Computed values

We ran PBEsol on HSE06 geometries on a nearest-neighbor Cu_Zn–Na_Zn pair in wurtzite ZnO (charge 0, spin 1, about Cs symmetry, nucleus: Zn with 4 O at 1.95 to 2.04 Å, 3.23 Å from the atom with the most spin, mean of 2 alike) (remark: the isotropic part lacks core polarization) and found that its isotropic ⁶⁷Zn hyperfine coupling a is -3.00 MHz and its axial ⁶⁷Zn hyperfine coupling b (A∥ = a + 2b) is -0.73 MHz.
When a Zn_Ti center in anatase TiO₂ (charge -1, spin 1/2, about C2v symmetry, nucleus: Zn with 6 O at 2.01 to 2.21 Å, part of the defect, 2.21 Å from the atom with the most spin) is calculated with r²SCAN on HSE06 geometries (remark: this charge is never the stable one; the isotropic part lacks core polarization), the isotropic ⁶⁷Zn hyperfine coupling a is -6.45 MHz and the axial ⁶⁷Zn hyperfine coupling b (A∥ = a + 2b) is -0.76 MHz.
We ran PBEsol on HSE06 geometries on a nearest-neighbor Sc_Ga–Zn_Ga pair in wurtzite GaN (charge 0, spin 1/2, about Cs symmetry, nucleus: Zn with 4 N at 1.97 to 2.22 Å, part of the defect, 2.22 Å from the atom with the most spin) (remark: the isotropic part lacks core polarization) and found that its isotropic ⁶⁷Zn hyperfine coupling a is -14.9 MHz and its axial ⁶⁷Zn hyperfine coupling b (A∥ = a + 2b) is 5.23 MHz.
We ran PBEsol on HSE06 geometries on a Rh_Ga center in monoclinic InGaZnO₄ in P2/m, no. 10 (Ga and Zn ordered in rows, charge 0, spin 1, about Cs symmetry, nucleus: Zn with 4 O at 1.97 to 1.99 Å, 3.36 Å from the atom with the most spin, mean of 2 alike) (remark: the isotropic part lacks core polarization) and found that its isotropic ⁶⁷Zn hyperfine coupling a is 4.53 MHz and its axial ⁶⁷Zn hyperfine coupling b (A∥ = a + 2b) is 0.81 MHz.